We ran r²SCAN on Cs₂SrZnBr₆ (#225) and found that its V/N is 35.3 Å³ per atom.